First-principles data

formula, symmetry, functional, static dielectric constant
LaSiGeNbO8, I-4m2, DFT (PBEsol), 19.6
Cd3F2Cl4, No. 139, DFT (PBEsol), 13.2